First-principles data

EAM (force field) run on Ti2AlCu (P4/mmm) (remark: doubtful: it relaxed to a cell whose proportions differ from the given one's by over 8%; without LO-TO splitting) finished: highest-frequency Γ mode without LO–TO splitting = 312 cm-1
r2SCAN meta-GGA run on BaVBiO6 (P312, trigonal) finished: formation energy = -2.1 eV atom⁻¹
AK13 run on Ba3MoO6 (C2/m, monoclinic), (001) biaxial strain, ε = +0.75% finished: average high-frequency dielectric constant = 4.255, directionally averaged long-wavelength refractive index = 2.063
DFT (PBEsol) run on SrMg2Cu2 (I4/mmm, tetragonal) finished: N(E) within ~0.2 eV of EF = 0.565 states/eV per atom, VRH shear modulus G = 19.03 GPa, VRH-averaged elastic modulus E = 50.29 GPa, c11 = 64.49 GPa, c12 = 35.93 GPa, c13 = 37.65 GPa
r2SCAN+rVV10 run on Mo2CrS2Se4 (P3m1, trigonal), (0001) biaxial strain, ε = -1% (remark: not the ground state; doubtful) finished: volume = 19 Å3/atom
HSE06 hybrid DFT run on Au2ZrCl6 (P-3m1) finished: computed electronic band gap = 2.6 eV
r2SCAN0 run on Cd3SnSe4 (I-42m, tetragonal) finished: computed minimum direct band gap = 2.920 eV
DFT (PBEsol) run on PbMoF6 (R-3, rhombohedral) finished: computed electronic band gap = 0.0 eV